Calculated properties

We ran LDA+U on a (101) slab of FeO (ferrous oxide) (P42/mmc, no. 131) (4.9 Å film) (remark: not the ground state) and found that its net magnetization is 2.00 μ_B/atom.
When IrRh2Co3 (P1, no. 1) is calculated with DFT-r2SCAN, the net magnetization is 1.38 μ_B/atom.
When the (11-20) surface of Co3Ge2 (P-6m2) (5.8 Å film) is calculated with DFT-PBE, the net magnetization is 0.57 μ_B/atom.
When a (0001) slab of hcp cobalt (6.0 Å film) is calculated with DFT-PBE, the net magnetization is 1.66 μ_B/atom.